DFT results

rhombohedral Ti2Ta2Ru3Cu(11-20) slab [R3m], 8.7 Å thick by r2SCAN+D3(BJ)-ATM -> density of states within about 0.2 eV of the Fermi level 0.664 states/eV per atom
LaSc5Al4 [P4/mmm] by rev-vdW-DF2 -> density of states within about 0.2 eV of the Fermi level 0.584 states/eV per atom
monoclinic Sc2Al3Ge2 [C2/m] by HSE06 -> density of states within about 0.2 eV of the Fermi level 0.269 states/eV per atom
Mg3Pt7, (100) film, approximately 14 Å thick, {110} in cubic notation by HSE06 -> density of states within about 0.2 eV of the Fermi level 0.477 states/eV per atom
La6RhCo [R-3], (11-20) surface, 10.1 Å film by r²SCAN -> density of states within about 0.2 eV of the Fermi level 1.150 states/eV per atom
RhPdZnGa [P4mm], (110) surface, 10.7 Å film by r2SCAN+rVV10 -> density of states within about 0.2 eV of the Fermi level 0.305 states/eV per atom
MnO2, (001) film, ~10 Å thick, outermost O replaced by Se by HSE06 -> density of states within about 0.2 eV of the Fermi level 0.094 states/eV per atom, spin polarisation near the Fermi level 81.79 %, largest spin moment on one atom 3.309 μB
tetragonal TiTa4Mo5(110) slab [P4/mmm], 9.0 Å thick by BEEF-vdW -> density of states within about 0.2 eV of the Fermi level 0.947 states/eV per atom
cubic Hf6Al2N(111) slab [Fm-3m], 20.1 Å thick by PBEsol -> density of states within about 0.2 eV of the Fermi level 0.960 states/eV per atom
tetragonal Au4Al(100) slab [I4/m], 10.8 Å thick by r²SCAN -> density of states within about 0.2 eV of the Fermi level 0.283 states/eV per atom
MgZrZn2 [Fm-3m], (110) surface, 16.1 Å film by r2SCAN+D3(BJ) -> density of states within about 0.2 eV of the Fermi level 0.393 states/eV per atom
L12 Fe3Ga(311) slab, 5.4 Å thick by HSE06 -> density of states within about 0.2 eV of the Fermi level 0.298 states/eV per atom, spin polarisation near the Fermi level -24.46 %, largest spin moment on one atom 3.255 μB
Sc4SiTe3 [I4/mmm], (100) surface, 14.2 Å film by PBEsol -> density of states within about 0.2 eV of the Fermi level 0.548 states/eV per atom
tetragonal V4Cr5(110) slab [I4/mmm], 6.1 Å thick by HSE06 -> density of states within about 0.2 eV of the Fermi level 0.777 states/eV per atom
tetragonal TaPd2Cu(110) slab [P4/mmm], 10.0 Å thick by rMS-RPBEl -> density of states within about 0.2 eV of the Fermi level 0.624 states/eV per atom
InAu2Sb [P4/mmm], (110) surface, 8.4 Å film by r2SCAN+SOC (remark: doubtful) -> density of states within about 0.2 eV of the Fermi level 0.351 states/eV per atom